DFT results

r2SCAN run on SrCe2PN5 (I4/mcm) finished: average partial charge on strontium by Bader partitioning = 1.53 e, average partial charge on cerium by Bader partitioning = 2.07 e, average partial charge on phosphorus by Bader partitioning = 3.45 e, average partial charge on nitrogen by Bader partitioning = -1.82 e
r2SCAN+rVV10 run on Ag2SSbSe2 (Cmc2_1) finished: average partial charge on silver by Bader partitioning = 0.38 e, average partial charge on antimony by Bader partitioning = 1.07 e, average partial charge on selenium by Bader partitioning = -0.54 e, average partial charge on sulfur by Bader partitioning = -0.74 e
r2SCAN+rVV10 run on BaBiK (P6_3/mmc) finished: average partial charge on potassium by Bader partitioning = 0.70 e, average partial charge on barium by Bader partitioning = 1.20 e, average partial charge on bismuth by Bader partitioning = -1.90 e
r2SCAN+rVV10 run on TlZnI3 (P1) finished: average partial charge on thallium by Bader partitioning = 0.65 e, average partial charge on zinc by Bader partitioning = 0.80 e, average partial charge on iodine by Bader partitioning = -0.48 e
r2SCAN+U run on GaO3V (P2_1/m) finished: average partial charge on gallium by Bader partitioning = 1.96 e, average partial charge on vanadium by Bader partitioning = 1.94 e, average partial charge on oxygen by Bader partitioning = -1.30 e
r2SCAN+rVV10 run on C14H16N6NiO4S2 (P-1) finished: average partial charge on nickel by Bader partitioning = 1.34 e, average partial charge on carbon by Bader partitioning = 0.45 e, average partial charge on oxygen by Bader partitioning = -1.24 e, average partial charge on nitrogen by Bader partitioning = -1.34 e, average partial charge on hydrogen by Bader partitioning = 0.32 e, average partial charge on sulfur by Bader partitioning = 0.12 e
r2SCAN run on H12Li4N6Zn (C222_1) finished: average partial charge on lithium by Bader partitioning = 0.88 e, average partial charge on zinc by Bader partitioning = 1.10 e, average partial charge on nitrogen by Bader partitioning = -1.43 e, average partial charge on hydrogen by Bader partitioning = 0.33 e
r2SCAN run on CuAu2Zn (I-4m2) finished: average partial charge on copper by Bader partitioning = 0.30 e, average partial charge on gold by Bader partitioning = -0.46 e, average partial charge on zinc by Bader partitioning = 0.61 e
r2SCAN run on MgHfPt4Zn2 (P4/mmm) finished: average partial charge on magnesium by Bader partitioning = 1.64 e, average partial charge on hafnium by Bader partitioning = 1.92 e, average partial charge on platinum by Bader partitioning = -1.15 e, average partial charge on zinc by Bader partitioning = 0.53 e
r2SCAN run on Al6AuEu (P4/mmm) finished: average partial charge on europium by Bader partitioning = 1.24 e, average partial charge on gold by Bader partitioning = -3.65 e, average partial charge on aluminum by Bader partitioning = 0.49 e
r2SCAN run on Nb2W5 (R-3m) finished: average partial charge on niobium by Bader partitioning = 0.77 e, average partial charge on tungsten by Bader partitioning = -0.31 e
r2SCAN run on AgAuCu4 (F-43m) finished: average partial charge on copper by Bader partitioning = 0.07 e, average partial charge on silver by Bader partitioning = 0.12 e, average partial charge on gold by Bader partitioning = -0.38 e
r2SCAN run on Ir6RuTi (P4/mmm) finished: average partial charge on titanium by Bader partitioning = 1.62 e, average partial charge on ruthenium by Bader partitioning = 0.41 e, average partial charge on iridium by Bader partitioning = -0.34 e
r2SCAN run on CuGa2Hf2 (C2/m) finished: average partial charge on hafnium by Bader partitioning = 1.41 e, average partial charge on copper by Bader partitioning = -0.80 e, average partial charge on gallium by Bader partitioning = -1.01 e
r2SCAN+U run on Cl8GaKPu2 (P2/m) finished: average partial charge on potassium by Bader partitioning = 0.87 e, average partial charge on gallium by Bader partitioning = 0.78 e, average partial charge on plutonium by Bader partitioning = 2.08 e, average partial charge on chlorine by Bader partitioning = -0.73 e
r2SCAN run on La4CoCu (P21/m) finished: average partial charge on lanthanum by Bader partitioning = 0.77 e, average partial charge on cobalt by Bader partitioning = -1.66 e, average partial charge on copper by Bader partitioning = -1.43 e
r2SCAN run on Ba2F18Mg7 (P-1) finished: average partial charge on barium by Bader partitioning = 1.76 e, average partial charge on magnesium by Bader partitioning = 1.79 e, average partial charge on fluorine by Bader partitioning = -0.89 e
r2SCAN+rVV10 run on RbBiCdSe3 (P21/m) finished: average partial charge on rubidium by Bader partitioning = 0.82 e, average partial charge on bismuth by Bader partitioning = 1.15 e, average partial charge on cadmium by Bader partitioning = 0.71 e, average partial charge on selenium by Bader partitioning = -0.89 e
r2SCAN run on As4Pd3ScSr2 (P-4m2) finished: average partial charge on strontium by Bader partitioning = 1.43 e, average partial charge on scandium by Bader partitioning = 1.57 e, average partial charge on palladium by Bader partitioning = -0.51 e, average partial charge on arsenic by Bader partitioning = -0.73 e
r2SCAN+rVV10 run on CaIn2SnBr6 (R3) finished: average partial charge on calcium by Bader partitioning = 1.56 e, average partial charge on indium by Bader partitioning = 0.75 e, average partial charge on tin by Bader partitioning = 1.23 e, average partial charge on bromine by Bader partitioning = -0.72 e
r2SCAN run on Am3O3S (R-3) finished: average partial charge on americium by Bader partitioning = 1.79 e, average partial charge on oxygen by Bader partitioning = -1.34 e, average partial charge on sulfur by Bader partitioning = -1.35 e
r2SCAN run on ScPtGaGe (C2/m) finished: average partial charge on scandium by Bader partitioning = 1.59 e, average partial charge on platinum by Bader partitioning = -1.51 e, average partial charge on gallium by Bader partitioning = 0.07 e, average partial charge on germanium by Bader partitioning = -0.14 e
r2SCAN+U run on LaUTiO6 (P-31c) finished: average partial charge on lanthanum by Bader partitioning = 2.28 e, average partial charge on uranium by Bader partitioning = 2.81 e, average partial charge on titanium by Bader partitioning = 2.37 e, average partial charge on oxygen by Bader partitioning = -1.24 e
r2SCAN run on MgO8Ru2Tl (C2/m) finished: average partial charge on thallium by Bader partitioning = 0.92 e, average partial charge on magnesium by Bader partitioning = 1.78 e, average partial charge on ruthenium by Bader partitioning = 2.21 e, average partial charge on oxygen by Bader partitioning = -0.89 e
r2SCAN run on Ba2InO5Tl (Ima2) finished: average partial charge on thallium by Bader partitioning = 1.38 e, average partial charge on barium by Bader partitioning = 1.57 e, average partial charge on indium by Bader partitioning = 1.93 e, average partial charge on oxygen by Bader partitioning = -1.29 e
r2SCAN run on AcO6ScU (P-31c) finished: average partial charge on scandium by Bader partitioning = 2.09 e, average partial charge on actinium by Bader partitioning = 2.40 e, average partial charge on uranium by Bader partitioning = 2.96 e, average partial charge on oxygen by Bader partitioning = -1.24 e
r2SCAN run on GdGe2Ru2 (I4/mmm) finished: average partial charge on gadolinium by Bader partitioning = 1.67 e, average partial charge on ruthenium by Bader partitioning = -0.64 e, average partial charge on germanium by Bader partitioning = -0.19 e
r2SCAN+rVV10 run on C13H9F4I2NOS (P2_1) finished: average partial charge on carbon by Bader partitioning = 0.14 e, average partial charge on hydrogen by Bader partitioning = 0.14 e, average partial charge on oxygen by Bader partitioning = -1.35 e, average partial charge on nitrogen by Bader partitioning = -1.38 e, average partial charge on sulfur by Bader partitioning = 1.81 e, average partial charge on iodine by Bader partitioning = 0.29 e
r2SCAN run on BiO8TaTi2 (C2/m) finished: average partial charge on bismuth by Bader partitioning = 2.06 e, average partial charge on titanium by Bader partitioning = 2.31 e, average partial charge on tantalum by Bader partitioning = 3.05 e, average partial charge on oxygen by Bader partitioning = -1.22 e
r2SCAN+rVV10 run on Sn3Se3S (Cmcm) finished: average partial charge on tin by Bader partitioning = 1.10 e, average partial charge on selenium by Bader partitioning = -0.79 e, average partial charge on sulfur by Bader partitioning = -0.91 e
r2SCAN run on Mo4V4W3 (I4/mmm) finished: average partial charge on vanadium by Bader partitioning = 0.58 e, average partial charge on tungsten by Bader partitioning = -0.34 e, average partial charge on molybdenum by Bader partitioning = -0.32 e
r2SCAN+rVV10 run on Au2GeTe4Zn (I-42m) finished: average partial charge on zinc by Bader partitioning = 0.56 e, average partial charge on gold by Bader partitioning = -0.27 e, average partial charge on germanium by Bader partitioning = 0.43 e, average partial charge on tellurium by Bader partitioning = -0.11 e